Calculated properties

Task: estimate the hybrid DFT (HSE06) result for an ordered Ga0.5Al0.5As(11-20) slab (P-3m1) (slab thickness = 7.5 Å).
Answer: density of electronic states g(E) within roughly 0.2 eV on either side of the Fermi level 0.340 states/eV per atom

Q: What does HISS give for Sn5AgSb4 (I4/mmm)?
A: The density of electronic states g(E) within roughly 0.2 eV on either side of the Fermi level is 0.442 states/eV per atom.